First-principles data

formula	space group	system	theory	remark	result
elementary step CH<sub>3</sub>NH* → CH<sub>3</sub>N* + H* on the Si-terminated (011) surface of PtSi (axes b < a < c)	-	-	harmonic transition-state theory on r2SCAN+rVV10//rev-vdW-DF2	the same calculation in rev-vdW-DF2 missed its lab check on barriers	log₁₀ of the forward rate constant k<sub>f</sub> (s⁻¹) at 200 °C -5.9; log₁₀ of the forward rate constant k<sub>f</sub> (s⁻¹) at 300 °C -2.6; log₁₀ of the forward rate constant k<sub>f</sub> (s⁻¹) at 400 °C -0.4
a-Si<sub>3</sub>N<sub>4</sub> (F: 4.3 nm⁻², NH: 4.3 nm⁻²)	-	reaction RuO4 → RuO4* (in which the surface's N-Si bond parts), 1.16 nm² cell, gas at 10 Pa	transition-state theory on rev-vdW-DF2//r2SCAN+rVV10	this method missed its lab check on sticking probabilities; its edge-sharing tetrahedra may be unusually reactive; one patch of a glass that a learned potential made; the slab has a lower form; with estimated vibrations	lg(k/s⁻¹) for the reaction starting from the adsorbed state, 250 °C 0.5
gaseous CH2FCN	-	name: fluoroacetonitrile	binary-encounter-Bethe (BEB) theory on Hartree-Fock orbitals with an ωB97M-V threshold	not checked against measurements; its ionization threshold is unsure	electron-impact total ionization cross section (TICS) at 200 eV 5.15 Å²; electron-impact total ionization cross section (TICS) at 500 eV 3.23 Å²; electron-impact total ionization cross section (TICS) at 1000 eV 2.01 Å²
threefold-coordinated Si with two C and one N neighbours and an unpaired dangling bond, near the nitrided SiO2/4H-SiC(11-20) interface	-	0.6 Å into the 4H-SiC from interface 2, total charge 0, reaction: Si• + H2 → Si-H + H	HISS	one path at one site in one model; the end was held apart, and is no minimum; the same calculation in HSE06 missed its lab check	final-state energy on the reaction path, measured from the unreacted neutral dangling bond and isolated H<sub>2</sub> 0.84 eV
oxygen vacancy in amorphous indium–gallium–zinc oxide (In:Ga:Zn atomic ratio 1:1:4)	-	156-atom sample no. 4	HISS + transition-state theory with r2SCAN prefactors	a learned potential made the glass; not checked against measurements	log10 defect diffusivity (cm²/s), 100 °C, E<sub>F</sub> at conduction band minimum, trapping at q = 0 -32.3; log10 defect diffusivity (cm²/s), 200 °C, E<sub>F</sub> at conduction band minimum, trapping at q = 0 -25.5; log10 defect diffusivity (cm²/s), 300 °C, E<sub>F</sub> at conduction band minimum, trapping at q = 0 -21.1; log10 defect diffusivity (cm²/s), 400 °C, E<sub>F</sub> at conduction band minimum, trapping at q = 0 -18.0
Ta(NH)I<sub>2</sub>/ε-TaN(10-11) (N-terminated surface)	-	-	rev-vdW-DF2	-	N–H bond distance in the adsorbate 1.03 angstrom
reaction Ru(PhEt)(chd)* → Ru(cyclo[C(CHCH3)CHCHCHCHCH])(chd)* + H* on Ru(0001) precovered with 7.5 O per nm²	-	1.59 nm² cell, PhEt: ethylbenzene, chd: 1,3-cyclohexadiene	harmonic transition-state theory on optB88-vdW//rev-vdW-DF2	the same calculation in rev-vdW-DF2 missed its lab check on clean surfaces' barriers; any barrier to entering the layer is left out; may be too fast, as any rise to the separated fragments isn't counted	log10 of the reactive sticking coefficient at 300 °C, neglecting site blocking by the layer 0.0
one Mn atom on free-standing monolayer h-BN with a single B vacancy	-	where it lands	r2SCAN+rVV10	this method missed its lab check	distance from the sheet's mid-plane 1.07 angstrom
α-Al<sub>2</sub>O<sub>3</sub>	-	P<sub>Al</sub> defect, charge +1, spin 1/2, about C3 symmetry, nucleus: Al with 6 O at 1.84 to 1.96 Å, 3.17 Å from the atom with the most spin, mean of 3 alike	DD-PBE0 on HSE06 geometries	this charge is never the stable one; the isotropic part lacks core polarization	isotropic component of the aluminum-27 hyperfine interaction 3.20 MHz; b(²⁷Al) = (A<sub>∥</sub> − A<sub>iso</sub>)/2 0.58 MHz
diamond cubic Si	Fd-3m	S on Si's site, charge +1, spin 1/2, about C3v symmetry, nucleus: Si with 3 Si at 2.35 Å and 1 S at 2.45 Å, with the most spin, mean of 3 alike	PBEsol on HSE06 geometries	the isotropic part lacks core polarization	isotropic part of the ²⁹Si hyperfine tensor -20.3 MHz; silicon-29 dipolar hyperfine coupling constant (A∥ − A<sub>iso</sub>)/2 -10.5 MHz
free pair of neutral neon and magnesium atoms	-	lowest electronic state found, spin-unrestricted	scalar-relativistic Hartree-Fock	unlike r2SCAN's	difference between the numbers of majority- and minority-spin electrons at 0.1 Å 4
Ir(CH<sub>2</sub>CCH<sub>2</sub>)(CO)<sub>3</sub>/Ir(111) adsorption system	-	-	r2SCAN+rVV10//rev-vdW-DF2	the same calculation in rev-vdW-DF2 missed its lab check; some starts fell apart, so it may be short-lived	E<sub>form</sub> using solid Ir and CH<sub>4</sub>, H<sub>2</sub>O and H<sub>2</sub> gases as references 6.63 eV
indium zinc oxide (amorphous, 1 In per 1 Zn)	-	O atom (bonded to 3 In and 1 Zn; 3.68 Å from the defect) at interstitial H (charge -1; as a hydroxyl; nearest metals In at 2.6 Å, In at 2.6 Å, Zn at 2.7 Å, In at 2.7 Å and Zn at 2.7 Å)	HSE06 on r2SCAN geometries	such values missed their lab check; a learned potential made the glass; the structure isn't a minimum in HSE06; it may ionize in a larger cell; metals trap two of the electrons, and in HSE06 such forms are almost never as stable as charge +1; includes a lasting rearrangement of the glass	¹⁷O quadrupolar coupling constant C_Q 2.68 MHz
a-Ta<sub>2</sub>O<sub>5</sub> with an OH site density of 4.7 sites/nm²	-	reaction O-H* + Hf(MeCp)2Me2 → O-Hf(MeCp)2Me* + CH4 (Hf(MeCp)2Me2 = dimethylbis(methylcyclopentadienyl)hafnium), 1.27 nm² cell	rev-vdW-DF2//r2SCAN+rVV10	not checked against measurements; one patch of a glass that a learned potential made; the slab has a lower form	E(adsorbed products) − E(separated reactants) -3.02 eV; ΔE<sub>rxn</sub> (separated reactants → separated products) -2.80 eV; reaction energy for desorption of the gaseous product 0.22 eV
additional O atom in a-W<sub>4</sub>N	-	in one cell, at the most stable site, with nearby atoms W 2.01, W 2.02, W 2.07, W 2.10 Å away	r²SCAN	a learned potential made the glass	oxygen vibrational wavenumber in the fixed host (lowest of three modes) 452 1/cm; rigid-host ν<sub>vib</sub>(O) for the middle of the three modes 462 1/cm; vibrational frequency ν<sub>max</sub> of O (highest of 3 modes, fixed host) 701 1/cm
reaction 5 Al(CH3CH(CH2)CH3)3(g) + 2 Ni(CH2CHCH2)2(g) → Ni2Al3(s) + 2 Al(CH3CH(CH2)CH3)2(CH2CHCH2)(g) + 11 CH3C(CH2)CH3(g) + 2 CH3CCH(g) + 13/2 H2(g)	-	-	optB88-vdW//rev-vdW-DF2	this method missed its lab check, putting depositions too far uphill	electronic energy of reaction 6.32 eV; Gibbs reaction energy at 200 °C, all gases at 1 bar each -5.70 eV; Gibbs reaction energy at 300 °C, all gases at 1 bar each -7.83 eV; Gibbs reaction energy at 400 °C, all gases at 1 bar each -9.97 eV
hydrolytic cleavage of the Si-Si bond of Si(OH)<sub>2</sub>F-SiH<sub>3</sub> in liquid water (cluster model for Si)	-	3 further explicit waters, in pure water, associative path	ωB97M-V/C-PCM//B3LYP-D4	this method missed its lab check; the change with temperature is unreliable	log10 of the Eyring rate constant per bond (s⁻¹) in pure water at 80 °C -2.4; log10 of the Eyring rate constant per bond (s⁻¹) in pure water at 160 °C -1.1
the Σ7 (321)[-111] symmetric tilt grain boundary in bcc Ta	-	-	PBEsol	not checked against measurements	W<sub>sep</sub> 4.51 J/m2
gaseous PEt3	-	name: triethylphosphine	ωB97X-D3(BJ)	-	q<sub>Hirshfeld</sub>(P) 0.09 e; Hirshfeld group charge per CH2CH3 unit -0.03 e
an isolated pair of neutral Li and Sc atoms	-	lowest electronic state found, relative to the separate atoms	scalar-relativistic Hartree-Fock	not checked against measurements	interaction energy at a separation of 0.07 Å 8116.4 eV; interaction energy at a separation of 0.1 Å 4823.3 eV; interaction energy at a separation of 0.125 Å 3409.5 eV; interaction energy at a separation of 0.15 Å 2539.8 eV; interaction energy at a separation of 0.2 Å 1553.4 eV; interaction energy at a separation of 0.25 Å 1015.2 eV
hydrogenated a-SiCN containing 39 atom % H (Si<sub>36</sub>N<sub>22</sub>C<sub>28</sub>H<sub>54</sub> supercell)	-	reaction Si-C + HCl → Si-Cl + H-C of one molecule with one Si-C bond, at one 1.92 Å bond picked for a low transition state, with the attacked Si bonded to 2 N and 2 C, and the leaving C to 1 H and 3 Si at angles of 93°, 102° and 146° to the bond	rev-vdW-DF2 on r2SCAN+rVV10 geometries	not checked against measurements; the glass is a bond-switching model	energy of the pre-reaction complex relative to the gas-phase molecule and the bare glass -0.34 eV
reaction SnFCl<sub>2</sub>(g) + e⁻ → SnFCl⁺(g) + Cl⁻(g) + e⁻	-	-	CCSD(T)//ωB97X-D3(BJ)	not checked against measurements	0 K thermochemical limit for the reaction 8.62 eV
HfCp(NMe2)3 adsorbed on fluorinated monoclinic HfO2(001), with 7.6 bridging F per nm²	-	coverage 0.95 per nm², intact	ωB97M-V//r2SCAN+rVV10	not checked against measurements; one of several forms of this termination; the surface is metastable, as it has a lower form	binding energy to the surface (negative if bound) -2.70 eV
amorphous In-Ga-Zn oxide (In:Ga:Zn = 2:2:1)	-	O atom (neighbours Ga at 1.89 Å (which has 4 O), In at 2.12 Å (6 O), In at 2.31 Å (5 O)), defect-free, quenched sample 1, 1 eV broadening, energy scale calibrated to ZnO's measured peak	r2SCAN with a full core hole	not checked against measurements; a learned potential made the glass	O K-edge XANES peak height (absolute cross section, peak 1 of 2) 1.36 Mb; cross section at the 2nd of 2 maxima in the O K-edge NEXAFS 0.88 Mb
a-InGaZnO (In:Ga:Zn = 10:1:1)	-	O atom (bonded to 4 In; 2.76 Å from the defect) at an O vacancy holding one H (charge +1; as H on metal; the missing O was bonded to 2 In, 1 Ga and 1 Zn; nearest metals In at 2.1 Å, Zn at 2.2 Å, In at 2.2 Å, Ga at 2.4 Å and In at 3.6 Å)	LAK on r2SCAN geometries	such values missed their lab check; a learned potential made the glass	¹⁷O quadrupolar coupling constant C_Q 2.54 MHz
Mg/Ta co-substituted wurtzite AlN with cation-site fractions of 25% Mg and 12.5% Ta	-	(0001) film at -1% biaxial strain, one quasi-random Al30Mg12Ta6N48 cell, uniform polarization reversal through the layered hexagonal structure	r2SCAN+rVV10	this method missed its lab check; real films switch at far lower fields	theoretical intrinsic coercivity from the steepest slope of the polarization-reversal path, forward 27.3 MV/cm; intrinsic coercive field from the maximum slope of the switching path, backward 25.6 MV/cm
gas-phase dissociative electron attachment e⁻ + WCl5(NCMe) → WCl4(NCMe)⁻ + Cl	-	NCMe: acetonitrile	PBE0-D3(BJ)//ωB97X-D3(BJ)	not checked against measurements	0 K thermochemical limit for the reaction 0.78 eV
a-InGaZnO (In:Ga:Zn = 1:3:6)	-	O atom (bonded to 1 In, 1 Ga and 2 Zn; 3.22 Å from the defect) at an O vacancy holding two H (charge +2; as one H on metal and a hydroxyl; the missing O was bonded to 1 Ga and 3 Zn; nearest metals Ga at 1.8 Å, Zn at 2.1 Å, Zn at 2.3 Å, Zn at 2.8 Å and Zn at 3.3 Å)	r²SCAN	not checked against measurements; a learned potential made the glass; the structure isn't a minimum in HSE06; without the cell's charged background, about 0.2 eV higher per unit of positive charge; with the core hole its sign may differ	initial-state O 1s core-level shift (CLS) from the mean O binding energy in the defect-free film 0.17 eV; initial-state chemical shift of the O 1s XPS binding energy from the same atom's defect-free value 0.22 eV
tetragonal Mg	I4/mmm	r2SCAN structure	HSE06 + Boltzmann transport with a constant relaxation time	the same calculation in r2SCAN missed its lab check on Hall coefficients for a constant mean free path; in the main functional it relaxed into a higher symmetry; the lattice has imaginary phonons at 295 K in one or more functionals	low-field ordinary Hall constant at 295 K for a field applied along the a direction (positive if hole-like) -0.584 ×10⁻¹⁰ m³/C; low-field ordinary Hall coefficient R<sub>H</sub> at 295 K for B ∥ c -0.585 ×10⁻¹⁰ m³/C; low-field ordinary Hall constant at 295 K, averaged over field directions (positive if hole-like) -0.584 ×10⁻¹⁰ m³/C
gas-phase reaction WCl5(NH2Me) → WCl5 + MeNH2	-	-	a collision-limit estimate on CCSD(T)//PBE0-D3(BJ)	not checked against measurements; spin-orbit coupling is treated only roughly	log10 of an upper bound on the high-pressure rate constant in s⁻¹ at 200 °C 3.6; log10 of an upper bound on the high-pressure rate constant in s⁻¹ at 300 °C 6.1; log10 of an upper bound on the high-pressure rate constant in s⁻¹ at 400 °C 7.9
underdense amorphous InGaZnO<sub>4</sub> of density 4.75 g/cm³	-	O atom (neighbours Ga at 1.94 Å (which has 4 O), In at 2.10 Å (4 O), In at 2.11 Å (5 O); 3.02 Å from the defect) at an O vacancy (charge +1; the missing O was bonded to 3 In; nearest metals In at 1.8 Å, In at 2.0 Å, In at 2.2 Å, Zn at 3.2 Å and Zn at 3.4 Å)	HSE06 on r2SCAN geometries	a learned potential made the glass; this form is never the stable one in HSE06	s-orbital spin population in the atom's PAW sphere 0.008 electrons; l = 1 projected spin population in the atom's PAW augmentation sphere 0.061 electrons
cubic MgO (magnesium oxide)	Fm-3m	Sc<sub>Mg</sub> defect, charge +1, no free-carrier scattering, 1e20 defects/cm³	r2SCAN + T-matrix and Boltzmann transport	this method missed its lab check on dopants that give free carriers; the defect's scattering is probably a little low	average rate of phonon scattering by defects at 2 THz from bond-stiffness changes alone 0.050 ns⁻¹; average rate of phonon scattering by defects at 3 THz from bond-stiffness changes alone 0.23 ns⁻¹; average rate of phonon scattering by defects at 4 THz from bond-stiffness changes alone 0.74 ns⁻¹; average rate of phonon scattering by defects at 6 THz from bond-stiffness changes alone 3.4 ns⁻¹; average rate of phonon scattering by defects at 8 THz from bond-stiffness changes alone 21 ns⁻¹; average rate of phonon scattering by defects at 12 THz from bond-stiffness changes alone 120 ns⁻¹